DFT results

We ran PBEsol on the Ir-Zn-Al compound Ir5ZnAl4 [P4/mmm, No. 123] and found that its volume is 13.3 Å³/atom.
We ran HSE06 on Sc4Cu4Al4InSn3 [Immm, No. 71] and found that its volume is 18.0 Å³/atom.